Computed values

Within DFT (r2SCAN), a (100) thin film of Mg2Ru2Sn (about 10 Å thick (on the ordered crystal's own axes)) (remark: doubtful: the cells may be in different spin or electronic states, so their differences needn't come from the stated change) is found to have a WF of 3.86 eV. The (1 0 0) face of RuPt4Pd3 (I4/mmm) (3.9 Å film) was studied in hybrid DFT (HSE06), where its WF equals 5.41 eV. The (110) surface of Y5PtAu4 (P4/mmm) (5.0 Å film) was studied in DFT-PBEsol, where its WF equals 3.30 eV. Within r2SCAN+SOC, the (100) surface of BaIrGe (P4/nmm) (4.2 Å film) is found to have a WF of 2.57 eV. Within DFT (r2SCAN), the (0001) face of Mg2PtSn (P63/mmc) (12.6 Å film) (remark: doubtful) is found to have a WF of 2.61 eV. The (1 0 0) face of HfPdGa2 (Pnma) (16.3 Å film) was studied in rev-vdW-DF2, where its WF equals 4.44 eV. Within DFT (r2SCAN), the (1 1 0) face of ordered Mg0.8Zn0.2In (P4/mmm) (6.7 Å film) is found to have a WF of 3.96 eV. The (10-10) face of MnCoGe (P63/mmc) (13.9 Å film) was studied in DFT-PBEsol, where its WF equals 4.81 eV. Within hybrid DFT (HSE06), the (010) surface of Y2ZnSn (P21/m) (8.4 Å film) is found to have a WF of 3.20 eV. Within hybrid DFT (HSE06), the (0001) face of MnAu3 (P63/mmc) (7.0 Å film) (remark: not the ground state; doubtful) is found to have a WF of 4.67 eV. Within hybrid DFT (HSE06), the (11-20) face of NiAgCu2 (R3m) (6.6 Å film) (remark: doubtful) is found to have a WF of 4.10 eV. The (11-20) face of ZnMoN2 (P63mc) (5.8 Å film) was studied in DFT-PBEsol, where its WF equals 3.86 eV. Within DFT-PBEsol, a (0001) thin film of RhPd (about 9 Å thick ({0001} on the underlying hexagonal axes), with Ni for the outermost Pd) is found to have a WF of 4.99 eV. Within DFT-PBEsol, the (1 0 0) face of AuSn (Pnma) (13.0 Å film) is found to have a WF of 4.44 eV. The (11-20) surface of IrB (P-6m2) (4.5 Å film) was studied in hybrid DFT (HSE06), where its WF equals 5.49 eV. Within DFT-PBEsol, the (11-20) face of Mg4RhPd2Au (R-3m) (6.7 Å film) is found to have a WF of 4.19 eV.